Calculated properties

[r2SCAN with spin–orbit coupling] PSbSr2Zn (space group P21/m), negative charge carriers (e⁻) (remark: The undoped crystal's own electrons and holes change the coefficient by 10 μV/K or more up to 10¹⁸ per cm³ at 600 K and up to 10¹⁹ at 900 K, and the second set's often at heavier doping and lower temperature too. Those values, of which some even have their sign reversed, hang on the gap, and on giving electrons and holes the same relaxation time. r2SCAN usually makes a gap too narrow. HSE06 gives these bands a gap of 0.97 eV): Seebeck coefficient at 600 K (doping 1e+18 per cm³) = -623 μV/K, Seebeck coefficient at 600 K (doping 1e+19 per cm³) = -455 μV/K, Seebeck coefficient at 600 K (doping 1e+20 per cm³) = -261 μV/K, Seebeck coefficient at 600 K (doping 1e+21 per cm³) = -94 μV/K
[r2SCAN with spin–orbit coupling] SrAl2(P2O7)2 (space group P-1), electrons: Seebeck coefficient at 600 K (doping 1e+18 per cm³) = -527 μV/K, Seebeck coefficient at 600 K (doping 1e+19 per cm³) = -330 μV/K, Seebeck coefficient at 600 K (doping 1e+20 per cm³) = -150 μV/K, Seebeck coefficient at 600 K (doping 1e+21 per cm³) = -41 μV/K
[r2SCAN with spin–orbit coupling] AsLaP4 (space group P21/m), p-type carriers (remark: The undoped crystal's own electrons and holes change the coefficient by 10 μV/K or more up to 10¹⁸ per cm³ at 300 K, up to 10¹⁹ at 600 K and up to 10²⁰ at 900 K, and the second set's often at heavier doping and lower temperature too. Those values, of which some even have their sign reversed, hang on the gap, and on giving electrons and holes the same relaxation time. r2SCAN usually makes a gap too narrow. HSE06 gives these bands a gap of 0.63 eV): Seebeck coefficient at 600 K (doping 1e+18 per cm³) = -72 μV/K, Seebeck coefficient at 600 K (doping 1e+19 per cm³) = 183 μV/K, Seebeck coefficient at 600 K (doping 1e+20 per cm³) = 284 μV/K, Seebeck coefficient at 600 K (doping 1e+21 per cm³) = 108 μV/K
[r2SCAN with spin–orbit coupling] Ge4SSe3 (space group Pmn21), negative charge carriers (e⁻) (remark: The undoped crystal's own electrons and holes change the coefficient by 10 μV/K or more up to 10¹⁸ per cm³ at 900 K, and the second set's often at heavier doping and lower temperature too. Those values hang on the gap, and on giving electrons and holes the same relaxation time. r2SCAN usually makes a gap too narrow. HSE06 gives these bands a gap of 1.11 eV): Seebeck coefficient at 600 K (doping 1e+18 per cm³) = -632 μV/K, Seebeck coefficient at 600 K (doping 1e+19 per cm³) = -436 μV/K, Seebeck coefficient at 600 K (doping 1e+20 per cm³) = -252 μV/K, Seebeck coefficient at 600 K (doping 1e+21 per cm³) = -110 μV/K
[r2SCAN with spin–orbit coupling] SrMgF4 (strontium magnesium fluoride) (space group Cmcm), p-type carriers (remark: The holes are so heavy that they may hop rather than move in bands, which the calculation assumes): Seebeck coefficient at 600 K (doping 1e+18 per cm³) = 865 μV/K, Seebeck coefficient at 600 K (doping 1e+19 per cm³) = 667 μV/K, Seebeck coefficient at 600 K (doping 1e+20 per cm³) = 468 μV/K, Seebeck coefficient at 600 K (doping 1e+21 per cm³) = 270 μV/K
[r2SCAN with spin–orbit coupling] SeTe2 (space group R3m), p-type carriers (remark: The undoped crystal's own electrons and holes change the coefficient by 10 μV/K or more up to 10¹⁹ per cm³ at 600 K and up to 10²⁰ at 900 K, and the second set's often at heavier doping and lower temperature too. Those values, of which some even have their sign reversed, hang on the gap, and on giving electrons and holes the same relaxation time. r2SCAN usually makes a gap too narrow. HSE06 gives these bands a gap of 0.41 eV): Seebeck coefficient at 600 K (doping 1e+18 per cm³) = 73 μV/K, Seebeck coefficient at 600 K (doping 1e+19 per cm³) = 441 μV/K, Seebeck coefficient at 600 K (doping 1e+20 per cm³) = 330 μV/K, Seebeck coefficient at 600 K (doping 1e+21 per cm³) = 154 μV/K
[HSE06 with spin–orbit coupling] Ba3Cu2K2S10Sb2 (space group C2/m), negative charge carriers (e⁻): Seebeck coefficient at 600 K (doping 1e+18 per cm³) = -626 μV/K, Seebeck coefficient at 600 K (doping 1e+19 per cm³) = -428 μV/K, Seebeck coefficient at 600 K (doping 1e+20 per cm³) = -237 μV/K, Seebeck coefficient at 600 K (doping 1e+21 per cm³) = -80 μV/K
[r2SCAN with spin–orbit coupling] MoO2F2 (molybdenum difluoride dioxide) (space group Pmc21), p-type carriers: Seebeck coefficient at 600 K (doping 1e+18 per cm³) = 697 μV/K, Seebeck coefficient at 600 K (doping 1e+19 per cm³) = 498 μV/K, Seebeck coefficient at 600 K (doping 1e+20 per cm³) = 300 μV/K, Seebeck coefficient at 600 K (doping 1e+21 per cm³) = 105 μV/K
[HSE06 with spin–orbit coupling] AsS3Sc (space group Pnma), p-type carriers: Seebeck coefficient at 600 K (doping 1e+18 per cm³) = 668 μV/K, Seebeck coefficient at 600 K (doping 1e+19 per cm³) = 469 μV/K, Seebeck coefficient at 600 K (doping 1e+20 per cm³) = 273 μV/K, Seebeck coefficient at 600 K (doping 1e+21 per cm³) = 90 μV/K
[HSE06 with spin–orbit coupling] Cs2GeCl6 (cesium hexachlorogermanate) (space group Fm-3m), negative charge carriers (e⁻): Seebeck coefficient at 600 K (doping 1e+18 per cm³) = -517 μV/K, Seebeck coefficient at 600 K (doping 1e+19 per cm³) = -321 μV/K, Seebeck coefficient at 600 K (doping 1e+20 per cm³) = -143 μV/K, Seebeck coefficient at 600 K (doping 1e+21 per cm³) = -36 μV/K
[HSE06 with spin–orbit coupling] spinel O4Sc2Zn, p-type carriers: Seebeck coefficient at 600 K (doping 1e+18 per cm³) = 782 μV/K, Seebeck coefficient at 600 K (doping 1e+19 per cm³) = 583 μV/K, Seebeck coefficient at 600 K (doping 1e+20 per cm³) = 385 μV/K, Seebeck coefficient at 600 K (doping 1e+21 per cm³) = 193 μV/K
[HSE06 with spin–orbit coupling] MgO4RhSc (space group Imma), negative charge carriers (e⁻): Seebeck coefficient at 600 K (doping 1e+18 per cm³) = -554 μV/K, Seebeck coefficient at 600 K (doping 1e+19 per cm³) = -359 μV/K, Seebeck coefficient at 600 K (doping 1e+20 per cm³) = -192 μV/K, Seebeck coefficient at 600 K (doping 1e+21 per cm³) = -107 μV/K
[HSE06 with spin–orbit coupling] AlGaSrTe4 (space group P4/nbm), p-type carriers: Seebeck coefficient at 600 K (doping 1e+18 per cm³) = 585 μV/K, Seebeck coefficient at 600 K (doping 1e+19 per cm³) = 389 μV/K, Seebeck coefficient at 600 K (doping 1e+20 per cm³) = 207 μV/K, Seebeck coefficient at 600 K (doping 1e+21 per cm³) = 76 μV/K
[r2SCAN with spin–orbit coupling] V2O5 (vanadium pentoxide) (space group Cc), p-type carriers: Seebeck coefficient at 600 K (doping 1e+18 per cm³) = 759 μV/K, Seebeck coefficient at 600 K (doping 1e+19 per cm³) = 560 μV/K, Seebeck coefficient at 600 K (doping 1e+20 per cm³) = 363 μV/K, Seebeck coefficient at 600 K (doping 1e+21 per cm³) = 170 μV/K
[r2SCAN with spin–orbit coupling] Li2CN2 (lithium cyanamide) (space group I4/mmm), p-type carriers: Seebeck coefficient at 600 K (doping 1e+18 per cm³) = 716 μV/K, Seebeck coefficient at 600 K (doping 1e+19 per cm³) = 518 μV/K, Seebeck coefficient at 600 K (doping 1e+20 per cm³) = 322 μV/K, Seebeck coefficient at 600 K (doping 1e+21 per cm³) = 142 μV/K
[HSE06 with spin–orbit coupling] Pb2SiO4 (lead orthosilicate) (space group P-1), negative charge carriers (e⁻): Seebeck coefficient at 600 K (doping 1e+18 per cm³) = -676 μV/K, Seebeck coefficient at 600 K (doping 1e+19 per cm³) = -478 μV/K, Seebeck coefficient at 600 K (doping 1e+20 per cm³) = -284 μV/K, Seebeck coefficient at 600 K (doping 1e+21 per cm³) = -103 μV/K